DFT results

At the DFT (r2SCAN) level, a neutral W-on-Mo antisite (WMo) (next to 4 Mo and 4 W) in ordered W0.25Mo0.75 (P4/mmm) (cell size N_atoms = 32) shows a D(E) averaged from about 0.4 eV below to about 0.4 eV above E_F of 0.562 states/eV per atom.
At the hybrid DFT (HSE06) level, a neutral O interstitial in BaNbP2O8 (C2/m) (36-atom cell) shows a D(E) averaged from about 0.4 eV below to about 0.4 eV above E_F of 0.106 states/eV per atom.
According to DFT (PBEsol), a neutral native Bi interstitial (Bi_i) in BiIn2Pd8 (P4/mmm) (cell size N_atoms = 33) has a D(E) averaged from about 0.4 eV below to about 0.4 eV above E_F of 0.416 states/eV per atom.
According to DFT (r2SCAN), an Ir atom occupying a Rh lattice site (Ir_Rh) in RhV7 (Im-3m) (1 out of 4) has a D(E) averaged from about 0.4 eV below to about 0.4 eV above E_F of 1.186 states/eV per atom.
According to DFT (r2SCAN), the neutral Pt vacancy (VPt) (next to 3 Ge and 10 Pt) in Pt5Ge (C2/m) (cell size N_atoms = 36) has a D(E) averaged from about 0.4 eV below to about 0.4 eV above E_F of 0.729 states/eV per atom.
According to hybrid DFT (HSE06), a Nb atom occupying a W lattice site (NbW) (site 1 of 2) in W3O8 (P2/c) (1 out of 12) (remark: doubtful: the cell isn't fully relaxed) has a D(E) averaged from about 0.4 eV below to about 0.4 eV above E_F of 0.217 states/eV per atom.
According to DFT (PBEsol), Hf2Sn (Cmcm) has a D(E) averaged from about 0.4 eV below to about 0.4 eV above E_F of 0.632 states/eV per atom.
According to DFT (PBEsol), La2Ir4InGa3 (P-4m2) has a D(E) averaged from about 0.4 eV below to about 0.4 eV above E_F of 0.490 states/eV per atom, a polycrystalline shear modulus in the Voigt-Reuss-Hill approximation of 35.83 GPa, a modulus of elasticity (Hill average) of 99.11 GPa, a C11 of 189.7 GPa, a C12 of 101.5 GPa and a C13 of 122.8 GPa.
At the DFT (PBEsol) level, a neutral In vacancy (site 1 of 4) in CaLa2In9 (P4/mmm) (24-atom cell) shows a D(E) averaged from about 0.4 eV below to about 0.4 eV above E_F of 0.512 states/eV per atom.
At the hybrid DFT (HSE06) level, a neutral Ta-on-Co antisite (TaCo) in CuCo2Ta (P4/mmm) (cell size N_atoms = 32) shows a D(E) averaged from about 0.4 eV below to about 0.4 eV above E_F of 0.262 states/eV per atom.
According to DFT (PBEsol), Zr substituting for Hf (site 1 of 2) in Hf4C2AsTe (P-6m2) (1 in 16) has a D(E) averaged from about 0.4 eV below to about 0.4 eV above E_F of 0.332 states/eV per atom.
At the DFT (r2SCAN) level, CuPd2Sc3 (P-3m1) shows a D(E) averaged from about 0.4 eV below to about 0.4 eV above E_F of 0.660 states/eV per atom.
According to TM, the neutral Cu vacancy (VCu) (12-fold site) in Cu5Zr (P6/mmm) (cell size N_atoms = 36) has a D(E) averaged from about 0.4 eV below to about 0.4 eV above E_F of 0.718 states/eV per atom.
According to hybrid DFT (HSE06), La2Pd5Ge2 (P4/mmm) has a D(E) averaged from about 0.4 eV below to about 0.4 eV above E_F of 0.375 states/eV per atom.
At the hybrid DFT (HSE06) level, an Al atom occupying an As lattice site (AlAs) in RuTaBaAs2 (I-4m2) (1 out of 10) shows a D(E) averaged from about 0.4 eV below to about 0.4 eV above E_F of 0.297 states/eV per atom.
According to DFT (r2SCAN), Cu substituting for Au in PdAuO2 (P63/mmc) (1 in 8) has a D(E) averaged from about 0.4 eV below to about 0.4 eV above E_F of 0.565 states/eV per atom.
At the DFT-LDA level, Sb substituting for Ni (site 1 of 2) in CaNi4O8 (R-3m) (25% Sb) shows a D(E) averaged from about 0.4 eV below to about 0.4 eV above E_F of 0.253 states/eV per atom, a near-E_F spin polarization of 37.47 %, a net spin magnetisation per cell of 2.978 μ_B and a largest atomic spin magnetic moment of 0.680 μ_B.
According to hybrid DFT (HSE06), Fe substituting for Si (site 2 of 4) in Sn4Si4C5Ge3 (P1) (1 in 8) has a D(E) averaged from about 0.4 eV below to about 0.4 eV above E_F of 0.075 states/eV per atom, a near-E_F spin polarization of 50.59 % and a largest atomic spin magnetic moment of 2.629 μ_B.
According to DFT (PBEsol), GaNi2V (Fm-3m) has a D(E) averaged from about 0.4 eV below to about 0.4 eV above E_F of 1.045 states/eV per atom.
According to r2SCAN+D3(BJ), Br substituting for S (site 4 of 4) in Ta2NbWS8 (Pmm2) (1 in 32) has a D(E) averaged from about 0.4 eV below to about 0.4 eV above E_F of 0.459 states/eV per atom.
At the DFT-LDA level, Zr5Ti2N7 (I4/mmm) shows a D(E) averaged from about 0.4 eV below to about 0.4 eV above E_F of 0.393 states/eV per atom.
At the DFT (PBEsol) level, a Lu atom occupying a Sc lattice site (LuSc) in Al2Ni2Sc (P4/nmm) (1 out of 8) shows a D(E) averaged from about 0.4 eV below to about 0.4 eV above E_F of 0.667 states/eV per atom.
At the hybrid DFT (HSE06) level, a N atom occupying an O lattice site (NO) (next to 2 Ta) in Ta2Ba3NaO9 (P-3m1) (1 out of 18) shows a D(E) averaged from about 0.4 eV below to about 0.4 eV above E_F of 0.128 states/eV per atom.
At the AM05 level, the neutral Ni vacancy (VNi) in Al2ZnNi2 (P-3m1) (cell size N_atoms = 30) shows a D(E) averaged from about 0.4 eV below to about 0.4 eV above E_F of 0.421 states/eV per atom.
According to DFT (r2SCAN), Si substituting for As in In7As2Sb5 (C2/m) (1 in 6) has a D(E) averaged from about 0.4 eV below to about 0.4 eV above E_F of 0.516 states/eV per atom.
According to optB86b-vdW, an atomically thin sheet of TaHf2Se6 has a D(E) averaged from about 0.4 eV below to about 0.4 eV above E_F of 0.384 states/eV per atom.
At the DFT (r2SCAN) level, a N atom occupying an O lattice site (NO) in BiAuOS (Cmme) (12.5% N-doped) shows a D(E) averaged from about 0.4 eV below to about 0.4 eV above E_F of 0.130 states/eV per atom.
At the HISS level, a neutral In interstitial in InCoSb (F-43m) (24-atom cell) shows a D(E) averaged from about 0.4 eV below to about 0.4 eV above E_F of 0.267 states/eV per atom.
According to DFT (r2SCAN), an As atom occupying a Si lattice site (As_Si) in Mn4V3Si (R-3m) (1 out of 4) (remark: doubtful) has a D(E) averaged from about 0.4 eV below to about 0.4 eV above E_F of 0.396 states/eV per atom, a near-E_F spin polarization of -69.67 %, a net spin magnetisation per cell of 3.317 μ_B and a largest atomic spin magnetic moment of 1.268 μ_B.
According to hybrid DFT (HSE06), a S atom occupying an O lattice site (SO) (6-fold site) in NbSr6O8 (I4/mmm) (1 out of 16) has a D(E) averaged from about 0.4 eV below to about 0.4 eV above E_F of 0.246 states/eV per atom.
According to SG4, CuPt2Y (P4/mmm) has a D(E) averaged from about 0.4 eV below to about 0.4 eV above E_F of 0.171 states/eV per atom.
At the r2SCAN+rVV10 level, the neutral vanadium vacancy (Vac_V) (next to 2 Pd and 12 V) in PdV7 (I4/mmm) (cell size N_atoms = 32) shows a D(E) averaged from about 0.4 eV below to about 0.4 eV above E_F of 1.098 states/eV per atom.